First-principles data

With GFN1-xTB (tight binding), we obtain for B3AlNAs3 (space group Amm2) a transverse speed of sound in a polycrystal of 4.392 km/s and an elastic Debye temperature of 619.9 K.
With r2SCAN+rVV10, we obtain for Co2Ge (space group P4/nmm) a density of states within about 0.2 eV of the Fermi level of 0.704 states/eV per atom, a spin polarisation near the Fermi level of -38.19 % and a largest spin moment on one atom of 1.432 μB.
Calculations on a neutral Te monovacancy (next to 1 Hf and 2 Ta) in TaHfSe2Te2 (space group P-1) (24-atom cell, from the pure elements) with r2SCAN+D3(BJ) yield a defect formation energy of 2.35 eV.
With PBEsol+D3(BJ), we obtain for a substitutional Ga atom in Au (space group I4/mmm) (1 in 36) a density of states within about 0.4 eV of the Fermi level of 0.271 states/eV per atom.
Calculations on a W dopant on a Ti site (7-fold site) in Ti5Se4 (space group I4/m) (1 in 15) with DFT (r2SCAN) yield a substitution energy of 2.04 eV.
With DFT (r2SCAN), we obtain for a neutral Ar interstitial in AgTlSnF6 (space group P312) (27-atom cell) a largest shift of a host atom of 0.508 Å.
With DFT (r2SCAN), we obtain for the (010) surface of MgHgSe2 (space group Cm) (6.4 Å film) a surface energy of 0.38 J/m².
With hybrid DFT (HSE06), we obtain for ScAcTeO6(11-20) surface (space group P312) (8.0 Å film) a calculated band gap of 3.94 eV.